Calculated properties

Q: What does GGA-PBE give for ordered PtGe0.25Si0.75 (Pm) (uniaxial strain ε = +0.8% along [010])?
A: The lattice parameter a is 5.695 Å, the lattice parameter b is 3.678 Å, the lattice constant c is 6.030 Å, the density ρ is 12.32 g/cc, the mean NN distance is 2.445 Å and the shortest center-to-vertex distance in the Pt coordination polyhedron is 2.416 Å.